crystal & space group & method & Drude plasma energy (maximum over directions) [eV] & plasma frequency anisotropy ω_p,max/ω_p,mid \\
\hline
ThCr2Si2-type SmNi2As2 & - & r2SCAN+rVV10 & 4.89 & 1.2 \\
NbO2 & #139 & r2SCAN+rVV10 & 2.00 & 1.6 \\
LiSr2Ge3 & #70 & r2SCAN+rVV10 & 1.02 & 1.4 \\
Dy5S7 & #12 & r2SCAN+rVV10 & 3.39 & 2.1 \\
Li2Sr3Ge3 & #63 & r2SCAN+rVV10 & 2.90 & 1.2 \\
Dy10Se11S3 & P2/m & r2SCAN+rVV10 & 3.28 & 2.8 \\
Nb5Ni4P4 & #87 & r2SCAN+rVV10 & 2.60 & 1.1 \\